Simulation summary

compound & space group & method & rms displacement along one axis at 298 K (Hg) [Å] & rms displacement along one axis at 298 K (Cd) [Å] & rms displacement along one axis at 298 K (Te) [Å] & rms displacement along one axis at 298 K (Se) [Å] \\
\hline
Hg2CdTe2Se & Cmc21 & r²SCAN+rVV10 & 0.207 & 0.166 & 0.155 & 0.143 \\